Mo(PF3)3 adsorbed on Si-terminated Mo5Si3(110) by rev-vdW-DF2 => d(Mo_ads–Si_surf), shortest 2.54 Å, shortest Mo(adsorbate)–Mo(surface) bond length 3.15 Å, maximum Mo-P bond length within the adsorbate 2.34 Å, maximum F-P bond length within the adsorbate 1.62 Å